Calculations on germanium replacing arsenic (GeAs) (site 2 of 3) in triclinic As₃In₆N₂P (P1) (on 1 of 6 sublattice sites) with SOGGA11 yield a substitution energy of 0.76 eV.

With PBEsol, we obtain for tetragonal Bi₂CuY (P4/nmm) a volume of 23.8 Å³/atom.

With PBEsol, we obtain for tetragonal Nb₂Pt (I4/mcm) (remark: without LO-TO splitting) a highest zone-center phonon frequency of 268 cm-1.

Calculations on the (110) facet of tetragonal Fe₂MgSc₃ (P4/mmm) (8.8 Å thin film) with HSE06 (remark: doubtful: it includes the strain energy of another functional's geometry) yield a surface energy of 0.43 J/m2.

With HISS+SOC, we obtain for the (0001) surface of Ca3InN3 (P63/m) (5.0 Å film) an electron affinity of 2.35 eV.

Calculations on the (010) facet of monoclinic C₂PS₃Y₆ (C2/m) (5.6 Å thin film) with vdW-DF2 (remark: doubtful: it includes the strain energy of another functional's geometry) yield a surface energy of 1.83 J/m2.

Calculations on rhombohedral CNTiZr (R3m) with MS2 yield a density of states within about 0.4 eV of the Fermi level of 0.283 states/eV per atom.

With HISS, we obtain for the (001) surface of CaMgF4 (C2/c) (7.8 Å film) a calculated band gap of 8.99 eV.

Calculations on a neutral platinum-site vacancy (VPt) in monoclinic Co₂Ni₃Pt (C2/m) (pure-element reservoirs, 36-atom supercell) with PBEsol yield a formation energy of 2.18 eV.

Calculations on tetragonal Ca₃N₄O₈Ta₄Zn (P-42m) with r²SCAN yield a hole mass (harmonic mean over directions) of 0.400 m_e.

Calculations on tetragonal Co₃FeGa₂ (P4/mmm) with PBEsol yield a formation energy of -0.23 eV/atom.

Calculations on monoclinic Pd₅Ti₂ (C2/c) with SevenNet-0 (machine-learned potential) yield a lowest optical phonon at the zone centre (negative if imaginary) of 53.21 cm⁻¹.

With HSE06+D3(BJ), we obtain for monoclinic In₂SeTe (P2/m) (remark: doubtful: it includes the strain energy of another functional's geometry) an energy of mixing from InTe and InSe in the R-3m structure of 9.7 meV/atom.

Calculations on the (010) surface of La2AgF8 (C2/m) (5.6 Å film) with HSE06 (remark: doubtful: it includes the strain energy of another functional's geometry) yield a surface energy of 0.38 J/m2.

Calculations on orthorhombic C₂Hf₂SiZr₂ (Cmcm) with r²SCAN yield a density of states within about 0.4 eV of the Fermi level of 0.420 states/eV per atom, a shear modulus (Hill average) of 107.9 GPa, a Young's modulus (Hill average) of 268.7 GPa, an energy of mixing from Zr4SiC2 and Hf4SiC2 in the Cmcm structure of 22.14 meV/atom, a Poisson's ratio (Hill average) of 0.245 and a longitudinal speed of sound in a polycrystal of 6.000 km/s.

Calculations on a neutral indium-site vacancy (VIn) (next to 4 In, 7 Mg and 1 Zn) in triclinic In₅Mg₄Zn (P-1) (supercell of 30 atoms) with r2SCAN+SOC yield a density of states within about 0.4 eV of the Fermi level of 0.365 states/eV per atom.